{"formula": "clean W(110) vs. a-Si3N4 bearing 4.3 NH2/nm² and 4.3 NH/nm²", "case": "initial uptake of MoCl5 after the inhibitor bis(dimethylamino)dimethylsilane (100 Pa; a full layer wherever it stays), precursor partial pressure 10 Pa", "xc": "transition-state theory on rev-vdW-DF2//r²SCAN+rVV10 (no better than guessing on published processes)", "remark": "this method missed its lab check on sticking probabilities; first steps on ideal surfaces, not a film's selectivity; one patch of a glass that a learned potential made; the limits are for a further step that takes 1 s or no time; the slab has a lower form; this approach missed its lab check on selectivity; uptake on Si3N4 may be too high; uptake on W(110) may be too high", "lower limit of log10 of the uptake-rate ratio W(110)/Si3N4 at 550 °C": 0.4, "upper limit of the common logarithm of the uptake rate on W(110) divided by that on Si3N4, 550 °C": 1.4}